Simulation summary

Pt3Cu5 (space group #123)
functional: BEEF-vdW
D(E) averaged from about 0.2 eV below to about 0.2 eV above EF: 0.534 states/eV per atom

Ti4InSn (space group P-6m2)
functional: SevenNet-0 (machine-learned potential)
E_form: -0.28 eV atom⁻¹

AlTi3C2 (space group #194), ε_biax = -3% in the (11-20) plane
functional: hybrid DFT (HSE06)
cell volume per atom: 11.9 Å3/atom

IrNi5 (space group Cmmm)
functional: SevenNet-0 (machine-learned potential)
E_form: 0.03 eV atom⁻¹

W5Ta2Ti (space group #6)
functional: DFT (r2SCAN)
D(E) averaged from about 0.2 eV below to about 0.2 eV above EF: 0.805 states/eV per atom

Ga3CuSc2 (space group #156)
functional: PET-OMAD-S (machine-learned potential)
remark: without LO-TO splitting
maximum zone-center phonon frequency (no LO-TO splitting): 257 cm^-1

CdGaFe6 (space group #123), same cell size and shape as Fe6GaIn
functional: LAK
total magnetic moment per atom: 1.97 μ_B/atom

LuF3 (space group Pm-3m), -1.2% uniaxial strain along [001]
functional: HSE06@PBE
calculated direct gap Eg,dir: 9.437 eV

Nb3VCr2Co2 (space group Pmm2)
functional: r²SCAN+rVV10
D(E) averaged from about 0.4 eV below to about 0.4 eV above EF: 0.872 states/eV per atom
energy per atom referenced to the I4mm atomic arrangement: -17.12 meV per atom

InPt2U (space group #225)
functional: MS0
remark: not the ground state
D(E) averaged from about 0.2 eV below to about 0.2 eV above EF: 1.326 states/eV per atom
mean magnitude of the group velocity on the Fermi surface: 2.895 10⁵ m/s
spin polarization near the Fermi level: 54.36 %
highest spin moment of any atom: 1.654 Bohr magnetons

NiW (space group #51)
functional: BLYP
remark: without LO-TO splitting
maximum zone-center phonon frequency (no LO-TO splitting): 221 cm^-1

Co3PdPt2 (space group #156)
functional: r²SCAN+rVV10
D(E) averaged from about 0.2 eV below to about 0.2 eV above EF: 0.854 states/eV per atom
spin polarization near the Fermi level: -62.42 %
highest spin moment of any atom: 2.167 Bohr magnetons